First-principles data

crystal; symmetry; case; method; result
(001) Pd3B surface; Pnma, no. 62; top layer B, then Pd; DFT-r2SCAN; outer atoms move out from slab middle (B) -0.62 Å
(101) BaPd2P4 surface; I4/mmm, no. 139; top layer a half layer of Ba, then Pd; DFT-r2SCAN; outer atoms move out from slab middle (Ba) -0.41 Å
Ba2TiIrO6; Fm-3m; (111) surface, ending in half a plane of Ir over BaO3; DFT-r2SCAN; outer atoms move out from slab middle (Ir) -0.54 Å
(011) Ba3Al2P4 surface; Pnma, no. 62; top layer Ba, then AlP; r²SCAN+rVV10; outer atoms move out from slab middle (Ba) -0.17 Å
(110) MgZnSe2 surface; Pmn21, no. 31; top layer MgZnSe2, then MgZnSe2; r²SCAN+rVV10; "outer atoms move out from slab middle (Mg) -0.41 Å; outer atoms move out from slab middle (Zn) -0.68 Å"
ZrGeO4 (zirconium germanate); I41/amd, no. 141; (100)-oriented surface, top layer O, then ZrGeO2; DFT-r2SCAN; outer atoms move out from slab middle (O) -0.06 Å
(110) CuAlGeS4 surface; I-4, no. 82; top layer a half layer of GeS2, then CuAlS2; DFT-r2SCAN; outer atoms move out from slab middle (Ge) -0.79 Å
(101) Pd5SnSi surface; P4/mmm, no. 123; top layer a half layer of Pd, then Pd and Pd; DFT-r2SCAN; outer atoms move out from slab middle (Pd) -0.14 Å